Simulation summary

Formula; Symmetry; System; Theory; Remark; Result
amorphous In-Ga-Zn oxide (In:Ga:Zn = 2:1:3); -; "O atom (bonded to 2 In, 1 Ga and 1 Zn; 2.82 Å from the defect) at an O vacancy (charge 0; the missing O was bonded to 2 In and 1 Zn; nearest metals In at 1.7 Å, In at 2.2 Å, Zn at 2.4 Å, In at 3.0 Å and In at 3.1 Å)"; r2SCAN; "not checked against measurements; a learned potential made the glass; with the core hole its sign may differ"; "ΔEB(O 1s, initial state) with respect to the pristine-film O average 0.07 eV; initial-state O 1s core-level shift (CLS) from the same atom's binding energy in the pristine structure 0.26 eV"
4H-CSi; -; F-C pair (F_C–C_Si), Si_h–C_k site pair, total magnetization 0 μ_B (q = +1) and 1 μ_B (q = 0); r2SCAN; "may be a broken-symmetry spin state; one vibration describes it poorly; other motions may carry the capture; the carrier moves to other atoms on the way, and a lower barrier may exist; such barriers missed their lab check, and real ones can be far lower"; hole capture barrier from Marcus theory (initial charge state 0) 0.34 eV
splitting of an AlH adsorbate into aluminum and hydrogen adatoms on the Ni₂Al₃(10-11) face terminated by its aluminum layer; -; -; harmonic transition-state theory on optB88-vdW//rev-vdW-DF2; the same calculation in rev-vdW-DF2 missed its lab check on barriers; "log10 k_fwd (s⁻¹) at 200 °C 7.9; log10 k_fwd (s⁻¹) at 300 °C 8.8; log10 k_fwd (s⁻¹) at 400 °C 9.5; lg(k_rev/s⁻¹) at 300 °C, site-normalised, unit coverages 7.0"
surface reaction N₂H₄* → NH₂NH* + H* over Mo(110) in the presence of 2.3 adsorbed acac groups per nm²; -; 1.75 nm² cell, acac: acetylacetonate; harmonic transition-state theory on r2SCAN+rVV10//rev-vdW-DF2; "the same calculation in rev-vdW-DF2 missed its lab check on clean surfaces' barriers; the layer has a lower arrangement that the search missed"; "log10 k_fwd (s⁻¹) at 200 °C 4.3; log10 k_fwd (s⁻¹) at 300 °C 5.9; log10 k_fwd (s⁻¹) at 400 °C 7.0; lg(k_rev/s⁻¹) at 300 °C, site-normalised, unit coverages -5.1"
beta-Ga2O3; C2/m; As on Ga's site, on the Ga site with 4 O neighbours at a mean 1.84 Å, net spin 0 μB at charge +2 and 1 μB at charge +1; HSE06; "one charge is never the lowest (negative U); the host also self-traps holes; from an extrapolated curve; such barriers missed their lab check, and real ones can be far lower"; hole capture barrier from Marcus theory (initial charge state +1) 0.37 eV
amorphous indium gallium zinc oxide with an atomic ratio of In:Ga:Zn = 1:4:1; -; "O atom (neighbours Ga at 1.87 Å (which has 5 O), In at 2.06 Å (5 O), In at 2.13 Å (6 O); 2.66 Å from the defect) at an O vacancy holding one H (charge -1; as H on metal; the missing O was bonded to 2 Ga and 1 Zn; nearest metals Zn at 1.6 Å, Ga at 1.7 Å, Ga at 1.9 Å, Ga at 3.2 Å and Ga at 3.2 Å)"; HSE06 on r2SCAN geometries; "such values missed their lab check; a learned potential made the glass; metals trap two of the electrons, and in HSE06 such forms are almost never as stable as charge +1"; "nuclear quadrupole coupling constant C_Q of ¹⁷O 4.95 MHz; EFG tensor asymmetry 0.48"
alpha-Al₂O₃; -; H-Ca pair (Hᵢ–Ca_Al), ground-state configuration in each charge state; HSE06; "the supercell may bias an open shell's anisotropy; not checked against measurements"; "defect level E(+1/0) − Ev, hydrostatic strain with ΔV/V₀ = -1.5% 0.724 eV; defect level E(+1/0) − Ev, hydrostatic strain with ΔV/V₀ = +1.5% 0.704 eV; defect level E(+1/0) − Ev, (001) biaxial strain of -2% 0.670 eV; defect level E(+1/0) − Ev, (001) biaxial strain of +2% 0.538 eV; thermodynamic transition level (+1/0) relative to the valence band maximum, uniaxial stress along [100] giving -1% strain, energetically preferred orientation 0.727 eV; thermodynamic transition level (+1/0) relative to the valence band maximum, uniaxial stress along [100] giving +1% strain, energetically preferred orientation 0.704 eV"
an O vacancy in amorphous In2O3 (in cells of 150 atoms); -; mean over sites; DD-PBE0; "a learned potential made the glass; not checked against measurements; only 11 of 24 sites gave a value; leaves out sites that trap nothing, so probably too deep for the whole film; some of its traps are shallow in r2SCAN, and may ionise in a larger cell"; +2/0 charge transition level below the conduction-band edge, without any site change between charge states -0.50 eV
O₂Si≡Si• centre near the SiO₂/Si(111) interface; -; 1.4 Å into the amorphous SiO2 from interface 1, total charge 0, reaction: Si• + H2 → Si-H + H; r2SCAN+rVV10; "one path at one site in one model; an end point may not be fully relaxed; the same calculation in HSE06 missed its lab check"; reaction energy from isolated reactants to isolated products 0.81 eV
reaction Zr(CH3O)(MeCp)2(CH3)* → Zr(cyclo[C(CH3)CHCCHCH])(CH3O)(MeCp)(CH3)* + H* on Al-terminated D023-ZrAl3(110); -; -; RPBE//rev-vdW-DF2; this method puts whole depositions too far uphill; ΔrE for separately adsorbed species -0.30 eV
monoclinic HfO₂; P2₁/c; S-N pair (S_O–N_O), charge 0, spin 1/2, on the O site with 4 Hf at a mean 2.20 Å and the O site with 3 Hf at a mean 2.08 Å, about C1 symmetry, nucleus: N with 4 Hf at 2.14 to 2.33 Å, part of the defect and with the most spin; r2SCAN on HSE06 geometries; "this charge is never the stable one; in a test radical the isotropic part was over 25% off the all-electron value"; "¹⁴N isotropic hyperfine coupling constant 44.0 MHz; ¹⁴N anisotropic hyperfine constant b (A∥ = a + 2b) 21.7 MHz"
oxidative addition (OA) saddle point of the gas-phase reaction RhCl(CO) + HBr → RhHBrCl(CO); -; triplet PES; ωB97X-D3(BJ); -; "imaginary-mode wavenumber (magnitude) 507 cm-1; total Hirshfeld charge of the reactant 1 fragment 0.10 e; excess of spin-up over spin-down electrons on the first reactant's atoms 1.83"
MgO; -; vacancy-Ti pair (V_O–Ti_Mg), net charge +1, spin state S = 1/2, defect symmetry ~C2v; HSE06; -; "total spin population on the Mg atoms 0.00 electrons; total spin population on the O atoms 0.08 electrons; total spin population on the Ti atoms 0.92 electrons"
hexagonal La₂O₃; P-3m1; vacancy-Al pair (V_La–Al_La), -3 charge state, slightly distorted from Cs to C1 symmetry; r2SCAN; -; "average Al–O bond length over 4 bonds to the defect Al 1.801 angstrom; total spin moment m_spin 0 Bohr magnetons"
cubic ordered In₀.₂₅Al₀.₇₅As; P-43m; Cd atom occupying an In lattice site (Cd_In), atomically ordered alloy; DD-RSH-CAM; this method missed its lab check; "q_max (stable charge states) 0.00 e; lowest stable defect charge state -1 e"
polar orthorhombic (Pca21) ZrO₂ with Al on 6.25% of the cation sites and W on 3.12% of the cation sites; -; fully relaxed Zr₂₉Al₂WO₆₄ supercell, one special quasi-random structure; HSE06 on r2SCAN+rVV10 geometries; not checked against measurements; computed energy band gap (counting any defect levels) 4.12 eV
Mg-doped layered hexagonal BeO (50% of cation sites, layers held flat); -; fully relaxed Be₂₄Mg₂₄O₄₈ supercell, one special quasi-random structure; r2SCAN+rVV10; not checked against measurements; "a 3.097 angstrom; lattice constant c 4.416 angstrom"
amorphous GaZnO_x (Ga/Zn = 1/5); -; "O atom (bonded to 1 Ga and 3 Zn; 3.79 Å from the defect) at an O vacancy (charge +2; the missing O was bonded to 4 Zn; nearest metals Zn at 1.9 Å, Zn at 2.0 Å, Zn at 2.3 Å, Zn at 2.4 Å and Ga at 2.9 Å)"; HSE06 on r2SCAN geometries; "such values missed their lab check; a learned potential made the glass"; nuclear quadrupole coupling constant C_Q of ¹⁷O -2.78 MHz
CuInP2S6-type monolayer of CuBiP2Se6 at the transition state of uniform polarization reversal; -; the polar form is taken with its dipole pointing up, doped by two symmetric gates, carriers at 300 K, atoms held fixed; r2SCAN+rVV10; not checked against measurements; "electronic free energy relative to its polar form with 10×10¹³ holes per cm² 0.49 meV per 10-atom cell; electronic free energy relative to its polar form with 3×10¹³ holes per cm² 45.02 meV per 10-atom cell; electronic free energy relative to its polar form with 1×10¹³ holes per cm² 63.72 meV per 10-atom cell; electronic free energy relative to its polar form with no carriers 74.33 meV per 10-atom cell; electronic free energy relative to its polar form with 1×10¹³ electrons per cm² 76.62 meV per 10-atom cell; electronic free energy relative to its polar form with 3×10¹³ electrons per cm² 76.61 meV per 10-atom cell"
zinc-blende Si₀.₅Ge₀.₅; -; vanadium atom occupying a Si lattice site, an ordered alloy, charge -1, spin 1, about Td symmetry, nucleus: Si with 4 Ge at 2.39 to 2.40 Å, 7.87 Å from the atom with the most spin, mean of 12 alike; HSE06; the isotropic part lacks core polarization; "²⁹Si isotropic hyperfine coupling constant 1.18 MHz; anisotropic HF interaction constant b for ²⁹Si (defined by A∥ = a + 2b) 0.18 MHz"
rutile O₂Sn; -; Pt atom occupying a Sn lattice site (Pt_Sn), spin state with total moment 1 μB for defect charge +1 and 0 μB for defect charge 0; r2SCAN; -; "generalized coordinate change ΔQ, charge states +1/0 1.12 amu^½ Å; maximum ionic displacement between the +1 and 0 charge states 0.06 angstrom"
zinc-blende ZnS(110) with mixed molecular and dissociated H₂S, one per top Zn, one third as SH and H; -; "Al atom (in C2H6Al; bonded to 2 C, and to 2 S of the surface) of the adsorbed product of the step S-H* + AlMe3 → S-AlMe2* + CH4, 0.82 nm⁻² coverage"; r2SCAN on r2SCAN+rVV10 geometries; "the surface is metastable, as it has a lower form; the product may have lower forms"; "Bader charge on Al in the ground state 2.26 e; Bader charge of Al with the core hole (hole charge included) 2.20 e; change in adsorbate Bader electron population from the ground state to the core-hole state (overestimates electron transfer) 0.52"
orthorhombic CMo₂; Pbcn; vacancy-mediated Si diffusion, Mo-site substitution plus Mo vacancy, a < c < b cell convention; PBEsol on r2SCAN geometries; "not checked against measurements; activation energies built on it missed their lab check"; "energy barrier for migration parallel to [001] 2.92 eV; upper-bound activation energy for migration in three dimensions 2.94 eV; maximum saddle-point energy of the dopant-moving jumps, with the lowest dopant–vacancy pair as zero 2.92 eV"
F-43m InAs with [Cl_As] = 1.1×10²¹ cm⁻³ (6.25% of As sites); -; periodic array of neutral dopants, at the undoped r2SCAN+rVV10 lattice, site symmetry mm2, no spin-orbit coupling; r2SCAN; "not checked against measurements; the host is distorted throughout the cell; the conduction band edge is ill-defined"; "doping-induced shift of the fourth-lowest level in the CB-edge splitting 0.524 eV; spectral-weight fraction of the fourth-lowest CBM-derived level 49 %"